Computed values

| compound | functional | remark | adsorption energy at the step's foot, from the free atom (negative if bound) [eV] |
|---|---|---|---|
| isolated Hf atom adsorbed at the B-type ledge of Al(111) (triangular microfacet geometry) | PBEsol | the same calculation in r2SCAN+rVV10 missed its lab check on metal adatoms; the adatom is metastable, as it's lower once it enters or rearranges the surface | -5.816 |